Computed values

We ran r2SCAN ΔSCF on r2SCAN+rVV10 geometries on a surface O atom (bonded to 3 Mo, and to Al of the adsorbate; 0.1 Å above the adsorbate-free surface's top heavy atom) beside intact adsorbed AlMe2(OiPr) on O-covered Mo(110) (0.50 ML, threefold sites, 2×1) (adsorbate coverage of 0.89 per nm²) (remark: its lab check passed, but had no case like this; at best metastable, as a reacted form is lower) and found that its O 1s core-level binding energy (CLBE, Fermi-level reference, aligned to one measured peak) is 530.88 eV.
When an O atom (bonded to 3 Ir of the surface; accepting an H bond from O) of reacted H2O2 (split into H2O (on Ir) and O (on Ir)) on bare Ir(111) (coverage 0.98 per nm²) is calculated with r2SCAN ΔSCF on r2SCAN+rVV10 geometries (remark: other products may be lower), the O 1s core-level binding energy (CLBE, Fermi-level reference, aligned to one measured peak) is 530.34 eV.
When a surface O atom (bonded to 3 Ru, and to Sn of the adsorbate; level with the adsorbate-free surface's top heavy atom) beside reacted SnCl4 (split into Cl3Sn (on O and Ru) and Cl (on Ru)) on Ru(0001), with a quarter layer of O in hcp hollows (2×2) (coverage 0.99 per nm²) is calculated with r2SCAN ΔSCF on r2SCAN+rVV10 geometries (remark: its lab check passed, but had no case like this; other products may be lower), the O 1s core-level binding energy (CLBE, Fermi-level reference, aligned to one measured peak) is 530.86 eV.
We ran LAK ΔSCF on r2SCAN geometries on an O atom (bonded to 2 Si at 1.61 to 1.63 Å with an angle of 146°; 5.3 Å into the amorphous SiO2 from the electrode's outer plane) in a stack of TaN(001)/a-SiO₂/TaN(001) stack with 4.0 extra O atoms per nm² (remark: atoms' shifts narrowly missed their lab check; one small model of the interface; the oxide's binding energies are probably too high) and found that its O 1s core-electron binding energy (CEBE) from the Fermi level, with one-line calibration to experiment is 532.82 eV.